Simulation summary

When diffusion of the Si self-interstitial along the coincidence interface of Si-terminated CoSi2(111) with Ta-terminated WC-type TaN(0001) (matched at 7:12 surface cells, rotated by 10.9°, TaN strained by -2.2% and -2.2%) is calculated with DFT (r2SCAN) (remark: this method missed its lab check; an idealized interface; may depend on the cell's width; the defect's lowest form includes an antisite, and might come apart), the lowest activation energy for migration along the boundary minus that in the bulk is -1.14 eV and the migration barrier in the easiest direction minus the bulk's, plus the segregation energy is -1.88 eV.
We ran transition-state theory with Eckart tunneling on r²SCAN-D4//ωB97X-D3(BJ) on the gas-phase protolysis Rh(Me-amd)(CO)2 + HCOOH → Rh(HCOO)(CO)2 + HMe-amd (HMe-amd: N,N'-dimethylacetamidine, Me-amd: N,N'-dimethylacetamidinate) (remark: the same calculation in ωB97M-V missed its lab check on rates; overstated, as the saddle lies below the reactants) and found that its log10 of the high-pressure-limit rate constant (cm³ molecule⁻¹ s⁻¹) at 100 °C is -15.5, its log10 of the high-pressure-limit rate constant (cm³ molecule⁻¹ s⁻¹) at 200 °C is -15.6, its log10 of the high-pressure-limit rate constant (cm³ molecule⁻¹ s⁻¹) at 300 °C is -15.6 and its log10 of the high-pressure-limit rate constant (cm³ molecule⁻¹ s⁻¹) at 400 °C is -15.5.